Computed values

Q: What does GGA-PBE give for Sc$_{4}$BaSi$_{3}$ (P4/mmm)?
A: The DOS within ~0.2 eV of E$_{F}$ is 0.746 states/eV per atom, the arithmetic mean of the Voigt and Reuss shear moduli is 37.32 GPa, the E$_{VRH}$ is 92.58 GPa, the elastic modulus C$_{11}$ is 114.7 GPa, the elastic modulus C$_{12}$ is 45.67 GPa and the elastic modulus C$_{13}$ is 38.31 GPa.

Task: estimate the optB88-vdW result for WNbS$_{4}$ (Cm).
Answer: DOS within ~0.2 eV of E$_{F}$ 0.449 states/eV per atom

Task: estimate the PW91 result for hcp Cu (P63/mmc).
Answer: DOS within ~0.2 eV of E$_{F}$ 0.334 states/eV per atom and Fermi velocity averaged over the Fermi surface 9.564 10⁵ m/s

Task: estimate the SevenNet-l3i5 (machine-learned potential) result for WO$_{3}$ (Pm$\bar{3}$m) ([001] axis strained by +1.6%, remaining dimensions unchanged).
Answer: E$_{strained}$ − E$_{unstrained}$ 6.413 meV/atom and stress along the uniaxial loading direction (positive for tension) 8.680 GPa

Task: estimate the PET-OMat-S (machine-learned potential) result for AlCuPt (P3m1) (at a pressure of 9 GPa).
Answer: atomic volume 14 Å³ per atom

Task: estimate the revPBE result for AlIn$_{4}$N$_{3}$Sb$_{2}$ (R3m) (remark: doubtful).
Answer: DOS within ~0.2 eV of E$_{F}$ 0.222 states/eV per atom

Q: What does GGA-PBEsol give for ZrN (P6$_{3}$/mmc) (uniaxial strain ∥ [0001]: +0.5%)?
A: The DOS within ~0.2 eV of E$_{F}$ is 0.269 states/eV per atom, the E$_{strained}$ − E$_{unstrained}$ is 0.492 meV/atom and the stress along the uniaxial loading direction (positive for tension) is 2.459 GPa.

Task: estimate the r2SCAN+D3(BJ) result for MgSn$_{5}$O$_{6}$ (P4mm).
Answer: theoretical band gap 0.6 eV

Q: What does HSE06@PBE give for PbGePBr (Pmn2$_{1}$) (+2% (010) biaxial strain, out-of-plane dimension fixed)?
A: The theoretical band gap is 1.1 eV.

Task: estimate the PBE+U result for VCdTlF$_{6}$ (P4$_{2}$nm).
Answer: atomic volume 17 Å³ per atom

Q: What does PET-OMat-S (machine-learned potential) give for Nb$_{6}$TiN$_{7}$ (R$\bar{3}$m)?
A: The softest optical mode frequency at q = 0 (negative if unstable) is 68.69 cm⁻¹.

Task: estimate the PBE+D3(BJ) result for SbB$_{2}$As$_{3}$ (P$\bar{6}$m2) ((0001) in-plane biaxial strain of -1%).
Answer: atomic volume 20 Å³ per atom

Task: estimate the PET-OMAD-S (machine-learned potential) result for ordered Hf$_{0.25}$Ti$_{0.75}$Si$_{0.5}$Ge$_{0.5}$ (Pm).
Answer: atomic volume 16 Å³ per atom

Q: What does GGA-PBEsol give for Pt3PdGeSi3 (Pm) (+1.5% biaxial strain in the (100) plane)?
A: The atomic volume is 15 Å³ per atom.

Q: What does PBE+D3(BJ) give for Ge3Si3N8 (R-3m) (+1.5% biaxial strain in the (0001) plane, other dimensions held)?
A: The conduction-band effective mass is 0.32 mₑ.

Task: estimate the MACE-MPA-0 (machine-learned potential) result for Pb2ZrTiO6 (P4/mmm).
Answer: atomic volume 14 Å³ per atom

Task: estimate the PET-MAD-S 1.6 (machine-learned potential) result for AgLiCl$_{2}$ (R$\bar{3}$m) (uniaxial strain ∥ [0001]: -1%).
Answer: E$_{strained}$ − E$_{unstrained}$ 0.233 meV/atom and stress along the uniaxial loading direction (positive for tension) -0.395 GPa

Task: estimate the GGA-PBE result for MgHg3Zn2S6 (P3m1) (-2.25% uniaxial strain along [0001]).
Answer: avg. transverse strain ε$_{T}$ 0.739 %

Q: What does HSEsol give for CuAgIn$_{2}$Cl$_{8}$ (P$\bar{4}$)?
A: The theoretical smallest valence-to-conduction band gap at the same k-point is 2.934 eV.

Q: What does GGA-PBE give for ordered Si$_{0.5}$Ge$_{0.5}$ (Pmna) ([100], [010] shear strain component = +3%)?
A: The E$_{strained}$ − E$_{unstrained}$ is 2.578 meV/atom and the shear stress τ is 1.242 GPa.

Q: What does vdW-DF give for fluorite-type CoSi$_{2}$ (remark: without LO-TO splitting)?
A: The ω$_{max}$(Γ) is 306 cm⁻¹.

Task: estimate the HSEsol result for a two-dimensional crystal of BiSbTe$_{3}$.
Answer: ionization potential 5.5 eV

Task: estimate the PET-OMat-S (machine-learned potential) result for TaHfCN (R3m).
Answer: E$_{f}$ -1.2 eV atom⁻¹

Q: What does rev-vdW-DF2 give for ordered GeS$_{0.125}$Se$_{0.875}$ (Cm) (+2.4% (001) biaxial strain, out-of-plane dimension fixed)?
A: The theoretical smallest valence-to-conduction band gap at the same k-point is 1.008 eV.